DFT results

[PET-MAD-S 1.6 (machine-learned potential)] Hf4RhZn (P4/mmm): bulk modulus K = 119 GPa
[rigid-ion Morse (force field)] Sr6SiO8 (Fm-3m): bulk modulus K = 79 GPa
[PET-MAD-S 1.6 (machine-learned potential)] In2AlNAs2 (P3m1): bulk modulus K = 76 GPa
[HSE] NaSnAs (P3m1): bulk modulus K = 29 GPa
[GGA-PBEsol] NbMo5 (Cmmm): bulk modulus K = 264 GPa
[DFT-LDA] Y₂SnS₄ (C2/m): bulk modulus K = 54 GPa
[HSE12s] HfTaNiSi₃ (Amm2): bulk modulus K = 159 GPa
[GGA-PBEsol] SrPtH₂ (R3̄m): bulk modulus K = 45 GPa
[GGA-PBEsol] ZrPd₅ (Cmmm): bulk modulus K = 194 GPa
[GGA-PBEsol] LaIn₄AgS₈ (R3m): bulk modulus K = 65 GPa
[HISS] Cu₂CdSiSeSTe₂ (P1): bulk modulus K = 61 GPa
[MACE-MPA-0 (machine-learned potential)] PdCu4Sb (F-43m): bulk modulus K = 110 GPa
[PET-OMat-S (machine-learned potential)] GeSi₈C (R3m): bulk modulus K = 89 GPa
[GGA-PBEsol] Sc₆AlN₇ (R3̄): bulk modulus K = 216 GPa
[PET-OMAD-S (machine-learned potential)] LaAgMgAl₄ (P4/mmm): bulk modulus K = 65 GPa
[GGA-PBEsol] Sr₂SbH (P4/nmm): bulk modulus K = 38 GPa
[HSE] V₃Mn (P4/mmm): bulk modulus K = 234 GPa
[GGA-PBEsol] SrCoZn₆ (P4/mmm): bulk modulus K = 69 GPa
[GGA-PBEsol] RbLiSO4 (F-43m): bulk modulus K = 42 GPa
[rVV10] Ti2MoS5Se (P3m1): bulk modulus K = 45 GPa
[MACE-MPA-0 (machine-learned potential)] Sc₄Pd₃PtZn₂ (Cm): bulk modulus K = 95 GPa
[GGA-PBEsol] In₆P₃Sb₂As (C2/m): bulk modulus K = 70 GPa
[GGA-PBEsol] CaCN2 (R-3m) (remark: doubtful: it relaxed to a cell whose proportions differ from the given one's by over 8%): bulk modulus K = 75 GPa
[HSE] Ga₂AlBAs₄ (P3m1): bulk modulus K = 82 GPa